DFT results

The band of the Si-O stretch of OH bonded to Si (mixed with the Si-O stretch of O bonded to Ru and Si; the higher in wavenumber of 2 such; one mode per cell) at the reacting site after the step O-H* + O-Ru(EtCp)* → (O)2Ru* + EtCpH (earlier: Ru(EtCp)(dmpd) binds at O-H and loses dmpd as Hdmpd; dmpd = 2,4-dimethylpentadienyl) on amorphous SiO₂ surface with 4.1 OH groups per nm² (1.5 nm² surface cell) was studied in GGA-PBEsol (remark: such values missed their lab check in r2SCAN+rVV10; one small patch, and a learned potential made the glass; the product may have lower forms), where its ν̃_harm equals 967 cm^-1.